First-principles data

* an extra Ar atom in amorphous WSi2, in one cell, at the highest saddle of the easiest endless path, with nearby atoms W 2.53, Si 2.72, Si 2.76, W 2.78 Å away, without zero-point energy: PBEsol on rescaled r2SCAN geometries (remark: not checked against measurements; a site's energy may be too low, if the glass itself settled; a most stable site has a host atom moved to another place, and a lower one may have been missed; for H in metallic glasses such barriers are mostly above the measured ones; a learned potential made the glass) activation energy of the diffusion coefficient 4.16 eV
* added fluorine atom in amorphous W₂C, in one cell, at the highest saddle of the easiest endless path, with nearby atoms W 1.98, W 2.07, W 2.11 Å away, without zero-point energy: RPBE on rescaled r2SCAN geometries (remark: not checked against measurements; the glass itself settled at a site, which makes this unsure; a most stable site has a host atom moved to another place, and a lower one may have been missed; the search's rougher settings may have chosen the wrong site or path; the chain of hops may not join up in DFT; for H in metallic glasses such barriers are mostly above the measured ones; a learned potential made the glass) activation energy of the diffusion coefficient 3.02 eV
* added carbon atom in amorphous Ta₃₆Si₁₄N₅₀, in one cell, at the highest saddle of the easiest endless path, with nearby atoms Si 1.84, Ta 2.03, Ta 2.11, Ta 2.37 Å away, without zero-point energy: RPBE on rescaled r2SCAN geometries (remark: not checked against measurements; a most stable site has a host atom moved to another place, and a lower one may have been missed; for H in metallic glasses such barriers are mostly above the measured ones; a learned potential made the glass) activation energy of the diffusion coefficient 2.95 eV